{"compound": "free-standing (011) slab of polar orthorhombic (Pca21) ZrO2 with 8 cation layers", "system": "polar direction c, N-for-O substitution on the positive side and F-for-O on the negative side, each at 1 per 38 Å²", "method": "LDA on r²SCAN+rVV10 geometries", "remark": "not checked against measurements; rough, as the bare film leaves this phase", "energy change from the bare film (per pair of charges put on the faces, taking up HF and NH3 and giving off H2O, negative if favorable) [eV]": 1.883}
{"compound": "free-standing rhombohedral (R3) HfO2(111) slab with 5 cation layers", "system": "indexed on a 5.1 × 5.1 × 5.1 Å cell, with 2 H2O taken up on each face per 44 Å² cell, faces named by its polarization as cut", "method": "r²SCAN on r²SCAN+rVV10 geometries", "remark": "the same calculation in r2SCAN+rVV10 missed its lab check; the film left that phase as it relaxed, and what it became depends on the search; rough, as the bare film leaves this phase", "binding energy per adsorbed H2O relative to the pristine film (negative for favorable binding) [eV]": -1.410}
{"compound": "a free-standing (001) film of 6 cation layers cut from polar orthorhombic (Pca21) Hf0.5Zr0.5O2", "system": "polar axis c, Hf and Zr in alternate planes, 1×2 cell, with 3 × (OH⁻ added on the positive face and H⁺ added on the negative face) per 53 Å² cell", "method": "one-shot HSE06 on r²SCAN+rVV10 orbitals and geometries", "remark": "not checked against measurements; includes the effect of the field from its faces' net charge; rough, as the bare film leaves this phase", "reaction energy relative to the bare film per pair of charges added to the surfaces, with uptake of H2O (negative if favorable) [eV]": -1.436}